Ag2GeSiS4 in Pmn21 by r2SCAN meta-GGA => refractive index for polarisation parallel to the a-axis 3.005, refractive index for polarisation parallel to the b-axis 2.445, index of refraction for c-polarized light 2.623
C₆H₃KN₂O₄ in Cc by r2SCAN meta-GGA => refractive index for light polarized at θ = 49° from z and φ = 180° from x 1.422, refractive index for polarisation parallel to the b-axis 1.670, refractive index for light polarized at θ = 41° from z and φ = 0° from x 1.773
Ga₂TeSe₂ in I4₁md by r2SCAN meta-GGA => n_o 2.568, index of refraction for c-polarized light 2.478
W7MoSe16 in P-6m2 by r2SCAN and r2SCAN+rVV10 => n_o 3.822, index of refraction for c-polarized light 2.524